{"formula": "Ca2Pb4Te2Se3S", "sg": "Pmmm", "xc": "LAK", "hole mass (harmonic mean over directions) [m_e]": 0.182, "median energy of the optical transitions [eV]": 3.552, "energy of mixing from Ca2Pb4Te3Se3 and Ca2Pb4Se3S3 in the Pmmm structure [meV/atom]": 6.532}